monoclinic HfTi2CrC2N2 [Cm, No. 8], Cm ordering, 54% unlike pairs / PET-OMat-S (machine-learned potential) / energy relative to the Cm order with 29% unlike pairs -8.154 meV/atom